Simulation summary

PBE run on Fe3Sc2Si in #194 finished: volume = 14 Å³/atom